Computed values

Lu2IBr5 (space group Fdd2) (temperature: 300) was studied in Boltzmann equation in PET-MAD, on a structure that the potential relaxed and DFT didn't, where its directionally averaged lattice contribution to the thermal conductivity at room temperature (MLFF + BTE) equals 0.69 W/(m K), its lattice thermal conductivity (LTC) along the highest-LTC direction, MLFF-based BTE, 300 K equals 0.95 W/(m K), its smallest eigenvalue of κ_lat (ML potential, phonon BTE, T = 300 K) equals 0.41 W/(m K), its ratio of κL along the most conductive direction to that along the least conductive at room temperature (Boltzmann transport, ML interatomic potential) equals 2.31, its κL,avg (300 K, isotopically pure, BTE, MLIP) equals 0.69 W/(m K) and its average phonon linewidth-to-frequency ratio at room temperature from the Boltzmann transport equation with a machine-learned interatomic potential equals 2.77 %.
Within Boltzmann equation in PET-MAD, on a structure that the potential relaxed and DFT didn't, LaY4NbWMoO16 (space group P-1) (temperature: 300) is found to have a directionally averaged lattice contribution to the thermal conductivity at room temperature (MLFF + BTE) of 2.04 W/(m K), a lattice thermal conductivity (LTC) along the highest-LTC direction, MLFF-based BTE, 300 K of 2.56 W/(m K), a smallest eigenvalue of κ_lat (ML potential, phonon BTE, T = 300 K) of 1.72 W/(m K), a ratio of κL along the most conductive direction to that along the least conductive at room temperature (Boltzmann transport, ML interatomic potential) of 1.49, a κL,avg (300 K, isotopically pure, BTE, MLIP) of 2.05 W/(m K) and an average phonon linewidth-to-frequency ratio at room temperature from the Boltzmann transport equation with a machine-learned interatomic potential of 2.50 %.
Mg5SeS4 (space group R3m) (temperature: 300, grain: 20) was studied in Boltzmann equation in PET-MAD, on a structure that the potential relaxed and DFT didn't, where its directionally averaged lattice contribution to the thermal conductivity at room temperature (MLFF + BTE) equals 19.99 W/(m K), its lattice thermal conductivity (LTC) along the highest-LTC direction, MLFF-based BTE, 300 K equals 24.61 W/(m K), its smallest eigenvalue of κ_lat (ML potential, phonon BTE, T = 300 K) equals 10.75 W/(m K), its ratio of κL along the most conductive direction to that along the least conductive at room temperature (Boltzmann transport, ML interatomic potential) equals 2.29, its κL,avg (300 K, isotopically pure, BTE, MLIP) equals 21.23 W/(m K) and its average phonon linewidth-to-frequency ratio at room temperature from the Boltzmann transport equation with a machine-learned interatomic potential equals 0.62 %.
Within Boltzmann equation in PET-MAD, on a structure that the potential relaxed and DFT didn't, Ag3Cd3Ga11Te20 (space group R3) (temperature: 300) is found to have a directionally averaged lattice contribution to the thermal conductivity at room temperature (MLFF + BTE) of 0.53 W/(m K), a lattice thermal conductivity (LTC) along the highest-LTC direction, MLFF-based BTE, 300 K of 0.59 W/(m K), a smallest eigenvalue of κ_lat (ML potential, phonon BTE, T = 300 K) of 0.50 W/(m K), a ratio of κL along the most conductive direction to that along the least conductive at room temperature (Boltzmann transport, ML interatomic potential) of 1.18, a κL,avg (300 K, isotopically pure, BTE, MLIP) of 0.53 W/(m K) and an average phonon linewidth-to-frequency ratio at room temperature from the Boltzmann transport equation with a machine-learned interatomic potential of 3.17 %.